Computed values

Formula & Space group & Method & Remark & Calculated band gap [eV] \\
\hline
ErPtSi & P-62m & PBE & 4f levels left out & 0.00 \\